Simulation summary

At the r²SCAN with spin–orbit coupling level, n-type carriers in AgAsSe2 in No. 166 (remark: The undoped crystal's own electrons and holes change the coefficient by 10 μV/K or more up to 10¹⁹ per cm³ at 300 K, up to 10²⁰ at 600 K and up to 10²⁰ at 900 K, and the second set's often at heavier doping and lower temperature too. Those values hang on the gap, and on giving electrons and holes the same relaxation time. r2SCAN usually makes a gap too narrow. HSE06 gives these bands a gap of 0.36 eV) shows a Seebeck coefficient at room temperature and a carrier concentration of 1e+18 cm⁻³ of -82 μV K⁻¹, a Seebeck coefficient at room temperature and a carrier concentration of 1e+19 cm⁻³ of -236 μV K⁻¹, a Seebeck coefficient at room temperature and a carrier concentration of 1e+20 cm⁻³ of -131 μV K⁻¹ and a Seebeck coefficient at room temperature and a carrier concentration of 1e+21 cm⁻³ of -39 μV K⁻¹.
According to r²SCAN and r²SCAN+rVV10, Sr6TeSe2S3 in No. 12 has a maximum polar-mode LO frequency ω_LO of 264 1/cm.
According to r²SCAN+rVV10, In3PS3 in No. 31 (at 600 K) has a phonon frequency at which cumulative κ_lat reaches 50% of the total of 42 1/cm and a phonon frequency at which cumulative κ_lat reaches 90% of the total of 96 1/cm.
According to r2SCAN meta-GGA, Ba2TiSnO6 in Fm-3m (at 300 K) has a cubic-to-harmonic force ratio in percent at classical thermal displacements of 14, a four-phonon scattering as a percentage of all scattering of heat-carrying phonons of 5 and a percentage contribution of tunneling to thermal conductivity of 6.
According to r2SCAN meta-GGA, MgZn4S5 in P3m1 (at 600 K) has a lattice contribution to the thermal conductivity parallel to a of 9.8 W m-1 K-1, a b-axis lattice thermal conductivity of 9.8 W m-1 K-1 and a lattice thermal conductivity κ_l in the c direction of 5.9 W m-1 K-1.
At the r²SCAN+U level, Ba3CrNb2O9 in P-3m1 (at 600 K) (remark: metallic, and in good metals electrons carry most of the heat; the lattice part leaves out scattering by electrons, so may be too high) shows a κ_lat of 4.6 W m-1 K-1, a κ_L (isotopically pure) of 4.6 W m-1 K-1, a κ_lat (grain size 100 nm) of 3.4 W m-1 K-1, a lattice thermal diffusivity (D_lat) of 1.6 mm²/s, a heat capacity at constant volume (C_v) of 2.94 MJ/(m³ K) and a heat-capacity-weighted anharmonic linewidth (% of frequency) of 3.6.
At the r²SCAN+rVV10 and r²SCAN level, chalcopyrite LiInTe2 in No. 122 (remark: signs depend on the cell's orientation) shows a piezoelectric matrix element d14 (strain-charge form) of 3.8 pC/N and a piezoelectric matrix element d36 (strain-charge form) of 4.7 pC/N.
According to r2SCAN meta-GGA, Rb2PbO3 in Cmc21 (remark: signs depend on the cell's orientation) has an electro-optic coefficient r23 of 3.04 pm/V, an electro-optic coefficient r42 of 2.47 pm/V, an electro-optic coefficient r51 of -1.83 pm/V, an electro-optic coefficient r13 of -1.42 pm/V and an electro-optic coefficient r33 of -1.41 pm/V.
According to r²SCAN with spin–orbit coupling, p-type carriers in Sr2Zn2O2TeSe in No. 156 has a Seebeck coefficient at room temperature and a carrier concentration of 1e+18 cm⁻³ of 424 μV K⁻¹, a Seebeck coefficient at room temperature and a carrier concentration of 1e+19 cm⁻³ of 226 μV K⁻¹ and a Seebeck coefficient at room temperature and a carrier concentration of 1e+20 cm⁻³ of 53 μV K⁻¹.
At the r²SCAN+rVV10 level, HgCd3Te4 in No. 115 (at 300 K) shows a κ_lat of 1.0 W m-1 K-1, a κ_L (isotopically pure) of 1.0 W m-1 K-1, a κ_lat (grain size 100 nm) of 0.79 W m-1 K-1, a lattice thermal diffusivity (D_lat) of 0.89 mm²/s, a heat capacity at constant volume (C_v) of 1.17 MJ/(m³ K) and a heat-capacity-weighted anharmonic linewidth (% of frequency) of 4.4.
At the r²SCAN with spin–orbit coupling level, n-type carriers in ZnO in No. 156 shows a maximum S²σ/τ at room temperature of 1.7 ×10¹⁰ W/(m K² s), a maximum S²σ/τ at 600 K of 4.7 ×10¹⁰ W/(m K² s) and a maximum S²σ/τ at 900 K of 8.9 ×10¹⁰ W/(m K² s).
At the r2SCAN meta-GGA level, Ti2ZnC in P63/mmc (remark: without LO-TO splitting) shows a top zone-centre optical mode of 639 1/cm.